formula	space group	functional	bulk modulus [GPa]
Zn2PAt	I-42d	PET-MAD-S 1.6 (machine-learned potential)	43
AlCuPt	F-43m	EAM (force field)	138
Ga3PtLa	I4mm	MACE-MPA-0 (machine-learned potential)	84
SnHgCu2Se2S2	Fmm2	MACE-MPA-0 (machine-learned potential)	54
ScSbS3	P21/m	PET-MAD-S 1.6+D3(BJ) (machine-learned potential)	36
Rb2MgSnTe4	I-42m	SevenNet-l3i5 (machine-learned potential)	16
ZnAgCuSiS2Te2	C2	SevenNet-0 (machine-learned potential)	49
Ca3BaSe4	P4/mmm	PBEsol	47
AuRb2Cl	R-3m	PBEsol	14
Pb3SSe2	C2/m	r2SCAN	53
Zr4Se2Te3S3	Cm	r²SCAN+D3(BJ)	28
MnRh6Cd5	Cmmm	PET-OMat-S (machine-learned potential)	136
Pb2ScLiO6	R3	PBEsol	104
AgAl6	I4/mmm	MACE-MPA-0 (machine-learned potential)	85
Sn3HfZn4O12	P-1	MACE-MPA-0 (machine-learned potential)	175
SnInCu6	P-6m2	PBEsol	128
HgCd3Sn4S8	P-3m1	PET-OMat-S (machine-learned potential)	18
Ni4CaSi2	P42/mnm	MACE-MPA-0 (machine-learned potential)	127
Zr3C2N	P-3m1	PBEsol	246
Cr2W2CN3	P-6m2	PET-OMat-S (machine-learned potential)	335
AlSe	R-3m	PET-OMat-S+D3(BJ) (machine-learned potential)	29
HgCdAg4Br8	Amm2	GFN1-xTB (tight binding)	9
Pd2Ti4SiGe3	Amm2	r2SCAN	154
PdPt2Ca3Sr	R3m	r2SCAN	52
Ba2NH	P-3m1	HSE06	33
HfLa2CaO6	P21/c	SevenNet-l3i5 (machine-learned potential)	127
Ni8CoFe	P4/m	PBEsol	229
KIn2F7	Cmmm	PBEsol	77
Pu4SbP3	Pm-3m	PBEsol	82
HfPd4Al3	R-3m	PBEsol	169
SnLa	P21/m	PBEsol	62
SnZnAsSb	I212121	SevenNet-0 (machine-learned potential)	47